Q: What does r²SCAN with HSE06's shift give for a-Al0.41La0.3Y0.21Hf0.08Ox (remark: a learned potential made the glass)?
A: The calculated Tauc gap is 5.66 eV and the refractive index at 633 nm is 1.909.

Task: estimate the r²SCAN with HSE06's shift result for amorphous In82W18 oxide (remark: a learned potential made the glass).
Answer: calculated Tauc gap 3.21 eV and refractive index at 633 nm 2.127

Q: What does r²SCAN with HSE06's shift give for a-NbZrOx (Nb:Zr = 87:13) (remark: a learned potential made the glass)?
A: The calculated Tauc gap is 4.10 eV.

Q: What does r²SCAN with HSE06's shift give for a-InWSnOx (In:W:Sn = 80:13:7) (remark: a learned potential made the glass)?
A: The calculated Tauc gap is 2.88 eV and the refractive index at 633 nm is 2.102.

Q: What does r²SCAN with HSE06's shift give for a-Zr0.72Ta0.28Ox (remark: a learned potential made the glass)?
A: The calculated Tauc gap is 4.79 eV and the refractive index at 633 nm is 2.177.

Task: estimate the r²SCAN with HSE06's shift result for a-SiAlOx (Si:Al = 78:22) (remark: a learned potential made the glass).
Answer: calculated Tauc gap 6.90 eV and refractive index at 633 nm 1.499

Task: estimate the r²SCAN with HSE06's shift result for a-HfNbOx (Hf:Nb = 90:10) (remark: a learned potential made the glass).
Answer: calculated Tauc gap 4.48 eV and refractive index at 633 nm 2.141

Q: What does r²SCAN with HSE06's shift give for a-Si-Y-B-O-N (cation ratio Si:Y:B = 67:24:9, N/(N+O) = 0.2) (remark: a learned potential made the glass)?
A: The calculated Tauc gap is 5.17 eV and the refractive index at 633 nm is 1.726.

Task: estimate the r²SCAN with HSE06's shift result for amorphous Ge43Te57 (remark: a learned potential made the glass; this method failed a lab check: Tauc gap, between like materials).
Answer: calculated Tauc gap 0.378 eV

Q: What does r²SCAN with HSE06's shift give for amorphous Ge44As22Te34 (remark: a learned potential made the glass; this method failed a lab check: Tauc gap, between like materials)?
A: The calculated Tauc gap is 0.306 eV.

Q: What does r²SCAN with HSE06's shift give for amorphous Si62Mg38 oxynitride with 55% N (remark: a learned potential made the glass)?
A: The calculated Tauc gap is 4.62 eV and the refractive index at 633 nm is 1.839.

Q: What does r²SCAN with HSE06's shift give for a-Ge–As–Te–Se (32 at.% Ge, 27 at.% As, 27 at.% Te and 14 at.% Se) (remark: a learned potential made the glass; this method failed a lab check: Tauc gap, between like materials)?
A: The calculated Tauc gap is 0.764 eV.

Q: What does r²SCAN with HSE06's shift give for a-Ga–As–Se (16 at.% Ga, 45 at.% As and 39 at.% Se) (remark: a learned potential made the glass; this method failed a lab check: Tauc gap, between like materials)?
A: The calculated Tauc gap is 1.11 eV.

Q: What does r²SCAN with HSE06's shift give for a-GePbOx (Ge:Pb = 80:20) (remark: a learned potential made the glass)?
A: The calculated Tauc gap is 4.20 eV and the refractive index at 633 nm is 1.843.

Task: estimate the r²SCAN with HSE06's shift result for a-Ta0.39Ba0.38Zr0.15Si0.08Ox (remark: a learned potential made the glass).
Answer: calculated Tauc gap 5.15 eV and refractive index at 633 nm 1.905

Q: What does r²SCAN with HSE06's shift give for a-Sn0.49Si0.28In0.23Ox (remark: a learned potential made the glass)?
A: The calculated Tauc gap is 2.98 eV and the refractive index at 633 nm is 1.897.

Q: What does r²SCAN with HSE06's shift give for amorphous Ga46Zn37W17 oxide (remark: a learned potential made the glass)?
A: The calculated Tauc gap is 3.94 eV and the refractive index at 633 nm is 1.953.

Q: What does r²SCAN with HSE06's shift give for a-Hf0.55Zr0.38Pb0.07Ox (remark: a learned potential made the glass)?
A: The calculated Tauc gap is 4.86 eV and the refractive index at 633 nm is 2.148.

Task: estimate the r²SCAN with HSE06's shift result for amorphous Zr63Y30Si7 oxide (remark: a learned potential made the glass).
Answer: calculated Tauc gap 5.21 eV and refractive index at 633 nm 2.086

Q: What does r²SCAN with HSE06's shift give for amorphous Al82Zr13Ta5 oxide (remark: a learned potential made the glass)?
A: The calculated Tauc gap is 5.38 eV and the refractive index at 633 nm is 1.795.

Q: What does r²SCAN with HSE06's shift give for a-Sn–Ge–Se (12 at.% Sn, 21 at.% Ge and 67 at.% Se) (remark: a learned potential made the glass; this method failed a lab check: Tauc gap, between like materials)?
A: The calculated Tauc gap is 1.35 eV.

Task: estimate the r²SCAN with HSE06's shift result for a-Si-Al-B-O-N (cation ratio Si:Al:B = 60:20:20, N/(N+O) = 0.6) (remark: a learned potential made the glass).
Answer: calculated Tauc gap 5.17 eV and refractive index at 633 nm 1.818

Q: What does r²SCAN with HSE06's shift give for amorphous Si37P27B21Al15 oxide (remark: a learned potential made the glass)?
A: The calculated Tauc gap is 7.57 eV and the refractive index at 633 nm is 1.500.

Task: estimate the r²SCAN with HSE06's shift result for a-Si-B-Y-O-N (cation ratio Si:B:Y = 71:24:5, N/(N+O) = 0.63) (remark: a learned potential made the glass).
Answer: calculated Tauc gap 4.70 eV and refractive index at 633 nm 1.800

Q: What does r²SCAN with HSE06's shift give for a-Ti0.56Ta0.44Ox (remark: a learned potential made the glass)?
A: The calculated Tauc gap is 4.19 eV and the refractive index at 633 nm is 2.287.

Q: What does r²SCAN with HSE06's shift give for amorphous Si54Na32Mg14 oxide (remark: a learned potential made the glass)?
A: The calculated Tauc gap is 5.73 eV and the refractive index at 633 nm is 1.512.

Q: What does r²SCAN with HSE06's shift give for amorphous Sn68Si19W13 oxide (remark: a learned potential made the glass)?
A: The calculated Tauc gap is 3.34 eV and the refractive index at 633 nm is 1.947.

Task: estimate the r²SCAN with HSE06's shift result for a-Zr0.5Al0.28Hf0.16Nb0.06Ox (remark: a learned potential made the glass).
Answer: calculated Tauc gap 4.71 eV and refractive index at 633 nm 2.093

Q: What does r²SCAN with HSE06's shift give for a-Ta0.63Ti0.37Ox (remark: a learned potential made the glass)?
A: The calculated Tauc gap is 4.22 eV and the refractive index at 633 nm is 2.214.

Q: What does r²SCAN with HSE06's shift give for a-Ge–Te–S (44 at.% Ge, 17 at.% Te and 39 at.% S) (remark: a learned potential made the glass; this method failed a lab check: Tauc gap, between like materials)?
A: The calculated Tauc gap is 0.924 eV.

Task: estimate the r²SCAN with HSE06's shift result for amorphous As26Sb22Te52 (remark: a learned potential made the glass; this method failed a lab check: Tauc gap, between like materials).
Answer: calculated Tauc gap 0.669 eV

Q: What does r²SCAN with HSE06's shift give for amorphous Al37Hf26Zr21Si16 oxide (remark: a learned potential made the glass)?
A: The calculated Tauc gap is 5.56 eV and the refractive index at 633 nm is 1.885.